crystal  symmetry  method  remark  result
Cu3As(10-10) surface  P63/mmc  RPBE  on (10−10), next to As and Cu  RPBE energy barrier for dissociative chemisorption of O2(g) 0.33 eV; final-state energy EFS for O2 dissociation (adjacent fragments, RPBE) -1.70 eV
Pd3S(112) surface  Cmcm  RPBE  on (112), next to Pd  RPBE energy barrier for dissociative chemisorption of O2(g) 0.34 eV; ΔE‡(O2* dissociation, RPBE) 0.90 eV; DFT-RPBE transition state energy for dissociative chemisorption of O2 0.34 eV; final-state energy EFS for O2 dissociation (adjacent fragments, RPBE) -0.91 eV